First-principles data

| compound | case | method | remark | O 1s binding energy shift without final-state effects, relative to the O average in the defect-free film [eV] | initial-state chemical shift of the O 1s XPS binding energy from the same atom's defect-free value [eV] |
|---|---|---|---|---|---|
| non-crystalline InGaZnO4 formed by cooling at 3 kelvin per picosecond | O atom (bonded to 1 In, 1 Ga and 2 Zn; 3.23 Å from the defect) at interstitial H (charge -1; as H on metal; nearest metals Zn at 1.8 Å, In at 2.0 Å, In at 2.4 Å, Ga at 2.7 Å and Ga at 2.7 Å) | r2SCAN | not checked against measurements; a learned potential made the glass; usually not the lowest form at this charge; without the cell's charged background, about 0.2 eV higher per unit of positive charge; with the core hole its sign may differ | 0.33 | -0.05 |
| amorphous In-Ga-O with In:Ga = 2:1 | O atom (bonded to 2 In and 1 Ga; 2.61 Å from the defect) at interstitial H (charge +1; as a hydroxyl; nearest metals Ga at 2.3 Å, Ga at 2.5 Å, In at 2.7 Å, In at 3.1 Å and In at 3.3 Å) | r2SCAN | not checked against measurements; a learned potential made the glass; includes a lasting rearrangement of the glass; without the cell's charged background, about 0.2 eV higher per unit of positive charge; with the core hole its sign may differ | -0.30 | -0.12 |